First-principles data

* gaseous GeH3(SH), name: (sulfanyl)germane: G0W0@ωB97X-D3(BJ)//ωB97X-D3(BJ) (remark: not checked against measurements) ionization energy of occupied level 7, counted from the highest, degenerate levels grouped 22.8 eV
* the gas-phase oxidative addition Ru(cymene) + H2S → RuH(cymene)(SH), cymene: p-cymene: PBE0-D3(BJ)//ωB97X-D3(BJ) (ωB97X-V for some structures) (remark: the same calculation in ωB97M-V missed its lab check on transition metals' reaction enthalpies) Δ_rH(298 K) -249.1 kJ/mol
* amorphous Al2O3 capacitor with TiN(001) electrodes and 5.2 excess O atoms per nm², Al atom (bonded to 3 O at 1.75 to 1.86 Å and 1 N at 1.83 Å; bonded to the added N; 2.9 Å into the amorphous Al2O3 from the electrode's outer plane) at N on O's site (1.9 Å into the amorphous Al2O3 from the electrode's outer plane) in a stack: r2SCAN ΔSCF (remark: atoms' shifts narrowly missed their lab check; one small model of the interface; the stack has a lower, rebuilt form; the oxide's binding energies are probably too high) Al 2p CEBE (zero at E_F, scale calibrated to one measured line) 73.58 eV
* β-Si3N4(0001) with 6.0 NH2 and 6.0 NH per nm², band of the antisymmetric Mo-F stretch of F bonded to Mo (mixed with the torsion of NH2 bonded to Si; one mode per cell) at the reacting site after the step N-MoF5* + NH3 → N-MoF4(NH2)* + HF (earlier: MoF6 binds at N-H and loses F as HF; one surface proton had also moved), 1.5 nm² cell: rev-vdW-DF2 (remark: not checked against measurements; the product may have lower forms; less sure, as it couples to atoms that were held) absolute IR intensity A per cell (E-field perpendicular to the surface) 1.5 km/mol
* V_O–2H complex near the HfO2/Si(001) interface, 1.1 Å deep in a-HfO2 from interface 1 (top (001) surface of Si): HSE06 hybrid DFT (remark: one site in one model; this method missed its lab check) isotropic part of the 29Si hyperfine tensor at the atom with the largest spin, charge state +1 -139.0 MHz
* surface reaction SiH3Cl* → SiH3* + Cl* on silicon-terminated tetragonal WSi2(112) precovered with 4.8 CH3/nm², A = 1.24 nm²: harmonic transition-state theory on optB88-vdW//rev-vdW-DF2 (remark: the same calculation in rev-vdW-DF2 missed its lab check on clean surfaces' barriers; the barrier may be too high, as the path starts above the reactants' lowest state; the surface itself rearranges; the layer rearranges into a higher form than its reference, and a lower one may exist; DFT didn't follow the whole path) base-10 logarithm of the forward reaction rate constant in s⁻¹ at 200 °C -4.5, base-10 logarithm of the forward reaction rate constant in s⁻¹ at 300 °C -1.7, base-10 logarithm of the forward reaction rate constant in s⁻¹ at 400 °C 0.3, log10 of the reverse rate coefficient in s⁻¹ per surface site at 300 °C, for unit coverages of the reacting species 3.1, log₁₀ of the reaction probability per gas-surface collision at 300 °C, without blocking by the layer -14.7
* a-InGaZnO (In:Ga:Zn = 1:3:6), O atom (bonded to 2 Ga and 1 Zn; 3.76 Å from the defect) at interstitial H (charge -1; as a hydroxyl; nearest metals Zn at 2.4 Å, In at 2.6 Å, Ga at 2.6 Å, Ga at 2.6 Å and Zn at 2.7 Å): r2SCAN meta-GGA (remark: not checked against measurements; a learned potential made the glass; metals trap two of the electrons, and in HSE06 such forms are almost never as stable as charge +1; without the cell's charged background, about 0.2 eV higher per unit of positive charge; with the core hole its sign may differ) initial-state contribution to the O 1s binding energy shift from the average over O atoms in the defect-free film 0.26 eV, initial-state chemical shift of the O 1s XPS binding energy from the same atom's defect-free value 0.06 eV
* gas-phase oxidative addition of HF at Rh(C2H4)2(acac) to form RhH(C2H4)2(acac)F, acac: acetylacetonate: ωB97X-D3(BJ) r_F–H (broken bond, product geometry) 2.47 Å, residual F···H Mayer bond order in the product after cleavage of that bond 0.00, length of the newly formed Rh–F bond in the product 1.95 Å, Mayer bond order (MBO) of the newly formed Rh–F bond in the product 0.69, length of the newly formed Rh–H bond in the product 1.54 Å, Mayer bond order (MBO) of the newly formed Rh–H bond in the product 0.74